1. monoclinic HfO2 (space group P21/c), O-site N, q = 0, S = 1/2, 3-fold coordinated O site with a mean Hf–O distance of 2.08 Å, approximate C1 symmetry: DD-PBE0 on HSE06 geometries (remark: this charge is never the stable one) net spin on all the Hf atoms 0.00 electrons, net spin on all the N atoms 0.84 electrons, net spin on all the O atoms 0.16 electrons